Formula & Functional & Remark & one-step barrier height in enthalpy at 298 K with respect to the free reactants [kJ/mol] \\
\hline
gas-phase reaction IrCl(PF3)2 + H2 → IrH(PF3)2 + HCl & CCSD(T)//PBE0-D3(BJ) & not checked against measurements; the saddle lies below the separated products; oxidative addition wasn't searched & 41.1 \\